DFT results

| Formula | Symmetry | System | Method | Result |
|---|---|---|---|---|
| Li2InGaS4 | P21 | - | r²SCAN | heat of formation -1.16 eV/atom |
| Ir3Th | Pm-3m, cubic | - | GGA-PBE | average volume per atom 17.9 A^3/atom |
| AlAu6V2C | P2/m, monoclinic | non-spin-polarized | r²SCAN | heat of formation -0.26 eV/atom |
| Ga-doped Ge with a doping level of 10^20.55 cm⁻³ and a growth temperature of 900 °C | - | - | VASP (PBEsol) | log₁₀ of the free-hole density nh in cm⁻³ 20.55 |
| Ce2N2BrCl | P4mm, tetragonal | - | r²SCAN | calculated Eg (direct) 1.57 eV |
| RuLu2Li | Fm-3m, cubic | (111)-oriented surface | r²SCAN | surface energy γ 1.20 J/m² |
| FeRb3O4 | Fmm2, orthorhombic | - | r²SCAN+U | ρ 3.98 g cm⁻³; energy relative to competing phases 32 meV per atom |
| beta-Li3N | P63/mmc | - | GGA-PBEsol | calculated Eg (direct) 2.14 eV |